DFT results

At the r2SCAN level, LaScAl4 (R-3m) shows an electrons per atom (filled shells, La 5d) of 2.6, a band centre from the Fermi level (filled shells, La 5d) of -2.08 eV, an electrons per atom (filled shells, La 4f) of 0.2, a band centre from the Fermi level (filled shells, La 4f) of -1.38 eV, an electrons per atom (filled shells, Sc 3d) of 1.8 and a band centre from the Fermi level (filled shells, Sc 3d) of -1.38 eV.

At the r2SCAN level, MgGeP (R-3m) shows an electrons per atom (filled shells, Ge 4s) of 1.4, a band centre from the Fermi level (filled shells, Ge 4s) of -9.21 eV, an electrons per atom (filled shells, Ge 4p) of 2.5, an electrons per atom (filled shells, P 3p) of 4.6 and a band centre from the Fermi level (filled shells, P 3p) of -2.69 eV.

At the r2SCAN level, VCo6Ga (P4/mmm) shows an electrons per atom (filled shells, V 3d) of 3.9, a band centre from the Fermi level (filled shells, V 3d) of -2.90 eV, an electrons per atom (filled shells, Co 3d) of 7.8, a band centre from the Fermi level (filled shells, Co 3d) of -2.78 eV, an electrons per atom (filled shells, Ga 4s) of 1.3 and a band centre from the Fermi level (filled shells, Ga 4s) of -7.92 eV.

According to r2SCAN+rVV10, C7H3OClF2 (P-1) has an electrons per atom (filled shells, Cl 3p) of 5.1, a band centre from the valence band top (filled shells, Cl 3p) of -2.34 eV, an electrons per atom (filled shells, F 2p) of 5.2 and a band centre from the valence band top (filled shells, F 2p) of -5.81 eV.